r2SCAN predicts that the (111) tetragonal Ce2ThCmO8 surface (P4/mmm) has a ΔE_H* (functional used in this run) of -2.07 eV.

r2SCAN+rVV10 gives the (001) tetragonal Rh2InH2 surface (I4/mmm) a ΔE_H* (functional used in this run) of -0.75 eV.